With r2SCAN meta-GGA, we obtain for CuCo2FeCr8S16 (space group R3m) a copper 3d occupation number per atom of 9.7, a VBM-referenced center of mass of the occupied Cu 3d partial DOS of -1.76 eV, a cobalt 3d occupation number per atom of 7.4, a VBM-referenced center of mass of the occupied Co 3d partial DOS of -2.75 eV, an iron 3d occupation number per atom of 6.2 and a VBM-referenced center of mass of the occupied Fe 3d partial DOS of -4.22 eV.
With r2SCAN meta-GGA, we obtain for cubic Ba3Ni4In4 (space group I-43m, no. 217) a barium 5p occupation number per atom of 5.9, a band center ε_5p − EF of occupied Ba states of -13.83 eV, a nickel 3d occupation number per atom of 8.9, a band center ε_3d − EF of occupied Ni states of -1.61 eV, an indium 5s occupation number per atom of 1.5 and a band center ε_5s − EF of occupied In states of -5.49 eV.